First-principles data

formula; space group; system; method; remark; result
Hf1 Na2 O4 Zn1; C2/m, monoclinic; +3.6% shear strain between [010] and [100]; PBEsol; -; "strain energy 2.090 meV atom⁻¹; stress in shear 1.607 GPa"
Ni7 Sn4; P6̄m2, hexagonal; -; r2SCAN; doubtful: it includes the strain energy of another functional's geometry; formation energy -0.11 eV atom⁻¹
AuCd-type MoPt; -; -; LDA; -; "D(E) averaged from about 0.2 eV below to about 0.2 eV above E_F 0.716 states/eV per atom; average electron speed at the Fermi level 3.775 10⁵ m/s"
ordered Mg₀.₇₅Cd₀.₂₅; Pm3̄m, cubic; -; PW91; -; "D(E) averaged from about 0.2 eV below to about 0.2 eV above E_F 0.396 states/eV per atom; average electron speed at the Fermi level 11.04 10⁵ m/s"
Li2Mg; Fd-3m; -; LDA; -; calculated E_gap 0.00 eV
SiSn; P63/mmc; -; PET-OMAD-S (machine-learned potential); -; cell volume per atom 26.8 A^3/atom
Ge2TeS2Se; -; sheet; PBEsol; -; "average nearest-neighbor distance ⟨d_NN⟩ 2.475 angstrom; thickness between the outermost atoms 3.301 angstrom; a-axis length 3.441 angstrom; unit-cell edge length b 6.243 angstrom; ⟨d⟩ from the Ge site to its 6 NNs 2.550 angstrom"
Fe2 Hf1 O6 Sr1; R3, rhombohedral; +3% biaxial strain in the (0001) plane; PBE; doubtful; effective mass of electrons 3.98 mₑ
CuPt-ordered InAs₀.₅Sb₀.₅; R3m, rhombohedral; -; PET-MAD-S 1.6 (machine-learned potential); -; cell volume per atom 31.6 A^3/atom
Y2GaIn2As; Amm2; -; PET-MAD-S 1.6 (machine-learned potential); without LO-TO splitting; highest phonon wavenumber at q = 0 (without LO–TO splitting) 174 cm-1
Y3Sc2InN6; Cm; -2% biaxial strain in the (001) plane; PBEsol; -; "strain energy 13.29 meV atom⁻¹; mean in-plane stress (negative in compression) -8.224 GPa"
Ag1 Au1 Cl3 Cs2 I3; Amm2, orthorhombic; Amm2 order with 33% unlike pairs; r2SCAN; doubtful: it includes the strain energy of another functional's geometry; formation energy -1.13 eV atom⁻¹
Ba1 I1 K3 Se2; P4/mmm, tetragonal; on the lattice of K3BaSe2Br; B3LYP; -; calculated lowest direct bandgap 2.112 eV
Ge1 Mg4 O8 Si1; P3m1, trigonal; -; WC; -; effective mass of electrons 0.41 mₑ
PtAg3; Pm-3m; -; PBE; -; "average electron speed at the Fermi level 8.425 10⁵ m/s; isotropic shear modulus μ (Hill approximation) 34.21 GPa; VRH Young's modulus 93.62 GPa; elastic stiffness constant C11 138.4 GPa; elastic stiffness constant C12 108.4 GPa; elastic stiffness constant C44 58.86 GPa"
Co1 Ni1 Si1; F4̄3m, cubic; -; LDA; -; cell volume per atom 11.9 A^3/atom